[r²SCAN] Zr substituting for Si at the coincidence interface of Si-terminated CoSi2(111) with Ta-terminated WC-type TaN(0001), one solute atom per 0.86 nm², matched at 7:12 surface cells, rotated by 10.9°, TaN strained by -2.2% and -2.2% (remark: not checked against measurements; an idealized interface, with no sites tried inside the TaN; the conductor would break within itself first): free-surface segregation energy from a substitutional site in bulk CoSi2 (negative if bound) (solute on the CoSi2 fracture surface) = -1.00 eV